GaAl7N8 (space group Cm), Bi on Al's site, an ordered alloy, on the 4b site with 4 N neighbours at a mean 1.89 Å; HSE06; distance from the Bi atom to its nearest neighbour, N (charge +2): 2.06 Å; displacement of the Bi atom from the lattice site (charge +2): 0.01 Å; distance from the Bi atom to its nearest neighbour, N (charge +1): 2.15 Å; displacement of the Bi atom from the lattice site (charge +1): 0.02 Å; distance from the Bi atom to its nearest neighbour, N (charge 0): 2.21 Å; displacement of the Bi atom from the lattice site (charge 0): 0.09 Å